First-principles data

Crystal, System, Method, Remark, Result
"Mo (110), bare", "reaction [O]* + MoCl5 → Cl* + [O]MoCl4 at a full inhibitor layer of CF3COOH (bound by CF3COOH → C2OF3* + O* + ½ H2; 3.9 per nm²), 1.54 nm² surface unit cell", r2SCAN+rVV10, -, shorter of the two Mo-O distances involved in the reaction at the transition state 1.70 angstrom; max of the two reacting Mo-O distances at the TS 3.29 angstrom; shorter of the two Mo-Cl distances involved in the reaction at the transition state 2.35 angstrom; max of the two reacting Mo-Cl distances at the TS 3.56 angstrom
amorphous SiO2 with 4.1 OH per nm², "reaction [C2H5O]* + MoF6 → F* + [C2H5O]MoF5 at a full inhibitor layer of ethanol (bound by EtOH + OH* → C2H5O* + H2O; 3.4 per nm²), less one molecule per cell,, 1.45 nm² cell", r2SCAN+rVV10, one patch of a glass that a learned potential made; the slab has a lower form, length of the reacting Mo–O bond in the transition-state structure 2.12 angstrom; length of the reacting F–Si bond in the transition-state structure 1.95 angstrom; length of the reacting Mo–F bond in the transition-state structure 2.05 angstrom; length of the reacting O–Si bond in the transition-state structure 1.82 angstrom
"W (110), bare", "reaction [CH3O3S]* + MoCl5 → Cl* + [CH3O3S]MoCl4* at a full inhibitor layer of methanesulfonic acid (bound by MeSO3H → CH3SO3* + ½ H2; 6.1 per nm²), less one molecule per cell,, 1.48 nm² surface unit cell", r2SCAN+rVV10, the reference layer relaxed to a lower form, length of the reacting Mo–O bond in the transition-state structure 2.91 angstrom; length of the reacting Mo–Cl bond in the transition-state structure 4.37 angstrom; length of the reacting Cl–W bond in the transition-state structure 2.44 angstrom
"amorphous Si3N4 film surface with NH2 and NH site densities of 4.3 and 4.3 nm⁻², respectively", "reaction [C2F3O2]* + MoCl5 → Cl* + [C2F3O2]MoCl4 at a full inhibitor layer of CF3COOH (bound by CF3COOH + NH2* → C2O2F3* + NH3; 3.4 per nm²), 1.16 nm² surface unit cell", r2SCAN+rVV10, one patch of a glass that a learned potential made; the slab has a lower form, length of the reacting Mo–O bond in the transition-state structure 2.28 angstrom; length of the reacting Cl–Si bond in the transition-state structure 2.45 angstrom; length of the reacting Mo–Cl bond in the transition-state structure 2.37 angstrom; length of the reacting O–Si bond in the transition-state structure 2.18 angstrom